First-principles data

Task: estimate the r²SCAN+rVV10 result for a C atom (bonded to O and Co, and to 3 Ru of the surface) of intact adsorbed Co(CO)3(NO) on adsorbate-free Ru(0001) (surface coverage 0.99 nm⁻²) (remark: partly dissociated, with a bond stretched by over 18%).
Answer: internuclear distance of the carbon-oxygen bond 1.22 Å, internuclear distance of the carbon-cobalt bond 1.84 Å, shortest C(adsorbate)–Ru(surface) bond length 2.10 Å, max. C-Ru bond length (adsorbate-substrate) 2.47 Å and perpendicular height above the outermost heavy atom of the adsorbate-free substrate 1.7 Å